First-principles data

When W at the Σ3 (111)[1-10] symmetric tilt grain boundary in bcc Mo (substituting for Mo, 2.91 solute atoms per nm²) is calculated with r2SCAN + Landauer transport (remark: this method missed its lab check on pure metals' clean boundaries; the solute hardly binds there; the solute's site lies off the boundary plane; may not be converged), the segregation-induced change in GB specific resistance is 0.011 fΩ m², the resistance-area product is 0.797 fΩ m², the average reflection probability R is 49.1 % and the Landauer conductance per unit area is 0.6159 ×10¹⁵ S/m².

When P at the Σ5 [001] symmetric tilt grain boundary with (310) boundary plane in fcc Cu (solute in place of Cu, solute density per area 4.95 nm⁻²) is calculated with LAK + Landauer transport (remark: the same calculation in r2SCAN missed its lab check on pure metals' clean boundaries; may not be converged), the segregation-induced change in GB specific resistance is 0.373 fΩ m², the resistance-area product is 0.530 fΩ m², the average reflection probability R is 37.7 % and the Landauer conductance per unit area is 0.7108 ×10¹⁵ S/m².

We ran r2SCAN + Landauer transport on Cu on the Ni site at the Σ3 (111)[1-10] symmetric tilt grain boundary of CsCl-type NiAl (1.76 solute atoms/nm²) (remark: this method missed its lab check on pure metals' clean boundaries; may not be converged) and found that its segregation-induced change in GB specific resistance is 0.013 fΩ m², its resistance-area product is 0.712 fΩ m², its average reflection probability R is 43.5 % and its Landauer conductance per unit area is 0.6107 ×10¹⁵ S/m².

When P at the Σ3 (112)[1-10] symmetric tilt grain boundary in fcc Ir (interstitial, 2.76 solute atoms per nm²) is calculated with PBEsol with spin–orbit coupling + Landauer transport (remark: the same calculation in r2SCAN missed its lab check on pure metals' clean boundaries; may not be converged), the segregation-induced change in GB specific resistance is -0.102 fΩ m², the resistance-area product is 0.499 fΩ m², the average reflection probability R is 48.7 % and the Landauer conductance per unit area is 0.9748 ×10¹⁵ S/m².

We ran LAK + Landauer transport on Zn-decorated Σ11 (113)[1-10] STGB of FCC Rh (solute in place of Rh, solute density per area 2.78 nm⁻²) (remark: the same calculation in r2SCAN missed its lab check on pure metals' clean boundaries; may not be converged) and found that its segregation-induced change in GB specific resistance is 0.117 fΩ m², its resistance-area product is 0.303 fΩ m², its average reflection probability R is 42.0 % and its Landauer conductance per unit area is 1.385 ×10¹⁵ S/m².

When O_i at the asymmetric 86° GB (8 -9 1 5)/(4 -3 -1 -15), hcp Ru (ML-potential energy ranking 42 of 143 (1 = lowest energy), solute loading 0.97 atoms per nm²) is calculated with r2SCAN + Landauer transport (remark: this method missed its lab check on pure metals' clean boundaries), the segregation-induced change in GB specific resistance is 0.030 fΩ m², the resistance-area product is 0.844 fΩ m², the mean electron reflectance with the (8 -9 1 5) grain as the incident side is 55.2 %, the mean electron reflectance with the (4 -3 -1 -15) grain as the incident side is 60.9 % and the Landauer conductance per unit area is 0.6881 ×10¹⁵ S/m².

When the Ag-substituted Σ5 (310)[001] STGB (Al site) of CsCl-type RuAl (3.55 solute atoms/nm²) is calculated with PBEsol + Landauer transport (remark: the same calculation in r2SCAN missed its lab check on pure metals' clean boundaries; the functionals differ widely on the added resistance; may not be converged), the segregation-induced change in GB specific resistance is 0.13 fΩ m², the resistance-area product is 2.37 fΩ m², the average reflection probability R is 75.7 % and the Landauer conductance per unit area is 0.3190 ×10¹⁵ S/m².